## RuO₂/Ru(0001) with a disordered oxide layer carrying 3.8 OH per nm² (model native Ru oxide) vs a-SiO₂ (4.1 OH nm⁻²), initial uptake of isopropoxodimethylaluminium with no inhibitor, precursor pressure of 10 Pa
transition-state theory on r2SCAN+rVV10 (no better than guessing on published processes) results
remark: this method missed its lab check on sticking probabilities; first steps on ideal surfaces, not a film's selectivity; one patch of a glass that a learned potential made; the reference surface relaxed to a lower form; the slab has a lower form; this approach missed its lab check on selectivity; uptake on SiO2 may be too high; uptake on oxidised Ru may be too high
log₁₀(r(oxidised Ru)/r(SiO₂)), T = 150 °C: 0.0
log₁₀(r(oxidised Ru)/r(SiO₂)), T = 250 °C: 0.0
log₁₀(r(oxidised Ru)/r(SiO₂)), T = 350 °C: 0.0